Compound, Symmetry, Case, Method, Result
In2GaAlO6, P-6m2, "-2.25% biaxial strain in the (0001) plane, other dimensions held", DFT-PBEsol, mean distance to the nearest neighbour 1.937 Å; shortest distance from Al to its first shell of neighbours 1.856 Å; longest distance from Al to its first shell of neighbours 1.864 Å
Zn2SeTe, P3m1, "+2% biaxial strain in the (10-10) plane, other dimensions held", DFT-PBE, mean distance to the nearest neighbour 2.567 Å; shortest distance from Te to its first shell of neighbours 2.651 Å; longest distance from Te to its first shell of neighbours 2.724 Å
SnCd3Br8, "P-6m2, #187", on the lattice of SnGe3Br8, rev-vdW-DF2, mean distance to the nearest neighbour 2.884 Å; mean distance from the Cd site to its 6 nearest neighbours 2.849 Å
Hf2TiS3Se3, -, "two-dimensional (2D) nanosheet, +1% biaxial strain in its plane", DFT-PBE, mean distance to the nearest neighbour 2.530 Å; height between the outermost atoms 2.961 Å; shortest distance from Ti to its first shell of neighbours 2.480 Å; longest distance from Ti to its first shell of neighbours 2.594 Å